Calculated properties

We ran r²SCAN+rVV10 on a hexagonal wurtzite AlN(0001) slab between the N-terminated (111) surfaces of two HfN electrodes shorted together (8 cation planes thick, rock-salt HfN strained to fit the film, abrupt single-domain model, planes counted from the interface that the polarization points away from) (remark: not checked against measurements) and found that its out-of-plane polar cation-anion offset in cation plane 7 is 0.61 Å and its out-of-plane polar cation-anion offset in cation plane 8 is 0.61 Å.
When Ge in Fd-3m (in tension along [221], other stresses relaxed) is calculated with r²SCAN, the volume change (at 1% tensile strain) is 0.7 %, the volume change (at 2.5% tensile strain) is 1.7 %, the volume change (at 5% tensile strain) is 3.4 %, the volume change (at 7.5% tensile strain) is 5.2 %, the volume change (at 10% tensile strain) is 7.0 % and the volume change (at 12.5% tensile strain) is 8.5 %.
When gaseous GaMe2(nPr)⁺ (doublet, cation of: dimethyl(propyl)gallium) is calculated with ωB97X-D3(BJ), the Hirshfeld charge on the Ga atom is 0.64 e, the Hirshfeld charge on each methyl ligand is 0.00 e, the Hirshfeld charge on the propyl ligand is 0.37 e, the Hirshfeld spin population on the Ga atom is 0.15, the Hirshfeld spin population on each methyl ligand is 0.06 and the Hirshfeld spin population on the propyl ligand is 0.74.
We ran r²SCAN+rVV10 on NH2 adsorbed on bare rutile TiO2(110) (coverage 0.87 per nm², intact) and found that its net Bader charge on the adsorbate is 0.06 e, its vacuum level shift on adsorption is -0.73 eV and its magnitude of the adsorbate's Hirshfeld spin moment is 0.91 μB.
When the reaction H2(g) + Cl* → H* + HCl(g) (exchange with a surface group; the two bonds swap partners) at a surface Si atom at a step's edge on otherwise H-passivated 4H-SiC(000-1) surface with bilayer-high steps (a neighbouring Si bears H, 2.62 nm² cell) is calculated with r²SCAN+rVV10, the Bader charge of the reacting Si atom at the transition state is 2.74 e and the Bader charge of the reacting Cl atom at the transition state is -0.74 e.
We ran r²SCAN with HSE06 band edges on a gallium-for-barium substitution (Ga$_{\mathrm{Ba}}$) in rhombohedral BaTiO$_3$ (remark: such peaks were too low in GaN; this method missed its lab check on levels) and found that its emission peak if radiative (hole capture at charge -1) is 0.96 eV.
When an O atom (bonded to 2 In and 1 Ga; 2.25 Å from the defect) at an O vacancy holding two H (charge +2; as one H on metal and a hydroxyl; the missing O was bonded to 2 In, 1 Ga and 1 Zn; nearest metals Ga at 1.8 Å, In at 2.2 Å, Zn at 2.5 Å, In at 2.5 Å and In at 3.6 Å) in amorphous indium gallium zinc oxide with an atomic ratio of In:Ga:Zn = 2:3:1 is calculated with r²SCAN (remark: not checked against measurements; a learned potential made the glass; without the cell's charged background, about 0.2 eV higher per unit of positive charge; with the core hole its sign may differ), the initial-state O 1s binding-energy shift (relative to its element's mean in the defect-free film) is 0.18 eV and the initial-state O 1s binding-energy shift (relative to the same atom without the defect) is 0.46 eV.
When the reaction SiF2(CH3)2* → SiF(CH3)2* + F* on Ru(0001) is calculated with r²SCAN+rVV10//rev-vdW-DF2 (remark: the same calculation in rev-vdW-DF2 missed its lab check; DFT didn't follow the whole path), the activation barrier from the adsorbed reactant is 0.72 eV and the energy of the transition state relative to the gas-phase reactant is 0.15 eV.
We ran r²SCAN+rVV10 on the reaction Sb (second layer) + Si (top layer) → Sb (top layer) + Si (second layer) (direct exchange between the top two layers; the two bonded atoms swap places directly, with no adatom or vacancy to help) on biaxially strained (+3.0%) clean Si(001)-(2×1) (2.51 nm² cell) (remark: not checked against measurements; a bare dimer is flat rather than buckled in some state; its electronic state is in doubt; on this stretched face a flat dimer may be lower) and found that its activation barrier is 0.77 eV and its reverse barrier is 1.81 eV.
When the gas-phase DEA reaction SiF$_2$ClI + e⁻ → SiF$_2$Cl⁻ + I is calculated with PBE0-D3(BJ)//ωB97X-D3(BJ) (remark: not checked against measurements), the thermochemical threshold energy at 0 K is 0.73 eV.
When the reaction Ga(CH3)3(g) + NH2* → NH(Ga(CH3)2)* + CH4(g) (exchange with a surface group; the two bonds swap partners) at a surface Ga atom on H-precovered GaN(0001), reaction site excepted (H on three top atoms in four, a neighbouring Ga bears H, 1.05 nm² cell) is calculated with RPBE//r²SCAN+rVV10 (remark: not checked against measurements; other bonds change too; the surface rearranged as it relaxed), the activation barrier (from the start of the path) is 2.21 eV, the transition-state energy (relative to the separated reactants) is 1.43 eV and the reverse barrier (from the adsorbed products) is 1.51 eV.
When the dissociation of Al(N(CH$_3$)$_2$)3Cl* into Al(N(CH$_3$)$_2$)2Cl* and N(CH$_3$)$_2$* on Al-terminated RuAl(100) is calculated with RPBE//rev-vdW-DF2, the activation barrier from the adsorbed reactant is 0.61 eV.